harmonic transition-state theory on RPBE//rev-vdW-DF2 predicts that the AlI₂* + CuI* → AlI₃* + Cu* step on the (101) facet of θ-phase CuAl₂ with Al/Cu termination (remark: a lower path, on which other bonds change too, may exist; only an estimate, as no saddle converged) has a log10 of the forward reaction rate per site in s⁻¹ at unit coverages and 200 °C of 8.3, a log10 of the forward reaction rate per site in s⁻¹ at unit coverages and 300 °C of 9.0, a log10 of the forward reaction rate per site in s⁻¹ at unit coverages and 400 °C of 9.5 and a log10 of the reverse rate constant in s⁻¹ at 300 °C, per site at unit coverages of 9.3.
harmonic transition-state theory on r2SCAN+rVV10//rev-vdW-DF2 predicts that the reaction cyclo[C(CH3)(O)CHCHCHCH]* → (MeCp)* + O* on Pt(111) (remark: the same calculation in rev-vdW-DF2 missed its lab check on barriers) has a log10 k_fwd (s⁻¹) at 200 °C of 3.8, a log10 k_fwd (s⁻¹) at 300 °C of 5.5, a log10 k_fwd (s⁻¹) at 400 °C of 6.6 and a log10 of the reverse rate constant in s⁻¹ at 300 °C, per site at unit coverages of 2.1.
harmonic transition-state theory on r2SCAN+rVV10//rev-vdW-DF2 predicts that the reaction HfCp2Cl2* → HfCpCl2* + (Cp)* on Hf/N-terminated HfN(100) (remark: the same calculation in rev-vdW-DF2 missed its lab check on barriers; DFT didn't follow the whole path) has a log10 k_fwd (s⁻¹) at 200 °C of 11.7, a log10 k_fwd (s⁻¹) at 300 °C of 11.7, a log10 k_fwd (s⁻¹) at 400 °C of 11.8, a log10 of the reverse rate constant in s⁻¹ at 300 °C, per site at unit coverages of -3.6 and a log10 of the fraction of gas-phase collisions with the surface that lead to reaction at 300 °C of 0.0.
harmonic transition-state theory on rev-vdW-DF2 predicts that the reaction NH* + O* → OH* + N* on Si-terminated HfSi(210) (axes b < c < a) (remark: this method missed its lab check on barriers) has a log10 of the forward reaction rate per site in s⁻¹ at unit coverages and 200 °C of -5.1, a log10 of the forward reaction rate per site in s⁻¹ at unit coverages and 300 °C of -1.9, a log10 of the forward reaction rate per site in s⁻¹ at unit coverages and 400 °C of 0.3 and a log10 of the reverse rate constant in s⁻¹ at 300 °C, per site at unit coverages of 6.4.
harmonic transition-state theory on r2SCAN+rVV10//rev-vdW-DF2 predicts that the reaction Ru(acac)2(CO)2* → Ru(acac)2(CO)* + CO* on Ru(0001) precovered with 5.7 NH per nm² (1.59 nm² cell, acac: acetylacetonate) (remark: the same calculation in rev-vdW-DF2 missed its lab check on clean surfaces' barriers; may be too fast, as any rise to the separated fragments isn't counted) has a log10 k_fwd (s⁻¹) at 200 °C of 9.3, a log10 k_fwd (s⁻¹) at 300 °C of 9.8 and a log10 k_fwd (s⁻¹) at 400 °C of 10.2.
harmonic transition-state theory on optB88-vdW//rev-vdW-DF2 gives the reaction SiH3SiH* → SiH3* + SiH* on Mo/Si-terminated tetragonal MoSi2(110) (remark: the same calculation in rev-vdW-DF2 missed its lab check on barriers) a log10 k_fwd (s⁻¹) at 200 °C of 6.8, a log10 k_fwd (s⁻¹) at 300 °C of 7.9, a log10 k_fwd (s⁻¹) at 400 °C of 8.7 and a log10 of the reverse rate constant in s⁻¹ at 300 °C, per site at unit coverages of 8.4.
harmonic transition-state theory on RPBE//rev-vdW-DF2 predicts that the reaction Rh(Me-amd)(CO)2* → Rh(CO)2* + Me-amd* on Rh(111) precovered with 10.2 Si per nm² (1.57 nm² cell, Me-amd: N,N'-dimethylacetamidinate) (remark: the surface itself rearranges; may be too fast, as any rise to the separated fragments isn't counted) has a log10 k_fwd (s⁻¹) at 200 °C of 11.7, a log10 k_fwd (s⁻¹) at 300 °C of 11.9, a log10 k_fwd (s⁻¹) at 400 °C of 12.0 and a log10 of the fraction of gas-phase collisions with the surface that lead to reaction at 300 °C of 0.0.
harmonic transition-state theory on rev-vdW-DF2 gives Si₂H₆* dissociation into SiH₃SiH₂* and H* on Si-terminated CoSi₂(111) with 9.9 preadsorbed Cl atoms per nm² (1.12 nm² cell) (remark: this method missed its lab check on clean surfaces' barriers; the surface itself rearranges; the layer has a lower arrangement that the search missed; the layer rearranges into a higher form than its reference, and a lower one may exist; may include a further rebuilding of the surface; a lower path may have been missed) a log10 k_fwd (s⁻¹) at 200 °C of -7.9, a log10 k_fwd (s⁻¹) at 300 °C of -4.6 and a log10 k_fwd (s⁻¹) at 400 °C of -2.3.
harmonic transition-state theory on RPBE//rev-vdW-DF2 predicts that the reaction Ta(CH₃)₃Cl₂* → Ta(CH₃)₃Cl* + Cl* on Al-terminated Al₃Ta(110) precovered with 7.2 CH₃ per nm² (1.4 nm² cell) (remark: the layer has a lower arrangement that the search missed; only an estimate, as no saddle converged; may be too fast, as any rise to the separated fragments isn't counted; the reactant is unbound in this method, so this means little) has a log10 k_fwd (s⁻¹) at 200 °C of -17.8, a log10 k_fwd (s⁻¹) at 300 °C of -12.6 and a log10 k_fwd (s⁻¹) at 400 °C of -8.9.
harmonic transition-state theory on optB88-vdW//rev-vdW-DF2 predicts that Si₂Cl₆* scission to SiCl₂SiCl₃* + Cl* on Si-terminated IrSi (011) (axis convention b < a < c) precovered by 7.6 Si nm⁻² (1.57 nm² cell) (remark: the same calculation in rev-vdW-DF2 missed its lab check on clean surfaces' barriers; may be too fast, as any rise to the separated fragments isn't counted) has a log10 k_fwd (s⁻¹) at 200 °C of 10.0, a log10 k_fwd (s⁻¹) at 300 °C of 10.3, a log10 k_fwd (s⁻¹) at 400 °C of 10.6 and a log10 of the fraction of gas-phase collisions with the surface that lead to reaction at 300 °C of -0.8.
harmonic transition-state theory on optB88-vdW//rev-vdW-DF2 predicts that the reaction Zr(cyclo[CCHCHCHCH])CpCl2* → ZrCpCl2* + cyclo[CCHCHCHCH]* on Si-terminated ZrSi2(021) (axes c < a < b) (remark: the same calculation in rev-vdW-DF2 missed its lab check on barriers; the saddle has no imaginary mode on a rigid slab; the barrier may be too low, as DFT didn't follow the whole path; DFT didn't follow the whole path) has a log10 k_fwd (s⁻¹) at 200 °C of -1.5, a log10 k_fwd (s⁻¹) at 300 °C of 1.1, a log10 k_fwd (s⁻¹) at 400 °C of 2.9 and a log10 of the reverse rate constant in s⁻¹ at 300 °C, per site at unit coverages of -2.4.
harmonic transition-state theory on optB88-vdW//rev-vdW-DF2 gives the reaction MoCl₄* → MoCl₃* + Cl* on Si-terminated Mo₃Si(110) precovered with 3.7 N(CH₃)₂ per nm² (1.35 nm² cell) (remark: the same calculation in rev-vdW-DF2 missed its lab check on clean surfaces' barriers; the layer rearranges into a higher form than its reference, and a lower one may exist; the search may have missed a lower arrangement of the layer; may be too fast, as any rise to the separated fragments isn't counted) a log10 k_fwd (s⁻¹) at 200 °C of 7.3, a log10 k_fwd (s⁻¹) at 300 °C of 8.3, a log10 k_fwd (s⁻¹) at 400 °C of 9.0 and a log10 of the reactive sticking coefficient at 300 °C, neglecting site blocking by the layer of 0.0.